Calculated properties

formula & symmetry & functional & result \\
\hline
Cs$_{2}$Li$_{2}$TiTe$_{4}$ & #21 & r2SCAN+rVV10 shifted to the HSE06 gap & refractive index at 589 nm (along a) 2.69; refractive index at 589 nm (along b) 2.60; refractive index at 589 nm (along c) 2.58 \\
HoMnTeO6 & C2/c & r2SCAN+U shifted to the HSE06 gap & refractive index at 589 nm (at 29° from c) 1.88; refractive index at 589 nm (at 30° from a) 1.99; refractive index at 589 nm (along b) 2.06 \\
BaZnSbF$_{7}$ & #14 & r2SCAN shifted to the HSE06 gap & refractive index at 589 nm (at 30° from c) 1.64; refractive index at 589 nm (at 26° from a) 1.66; refractive index at 589 nm (along b) 1.68 \\
Pb$_{2}$TiF$_{8}$ & #12 & r2SCAN shifted to the HSE06 gap & refractive index at 589 nm (along b) 1.71; refractive index at 589 nm (nearly perpendicular to the ab plane) 1.74; refractive index at 589 nm (at 8° from a) 1.75 \\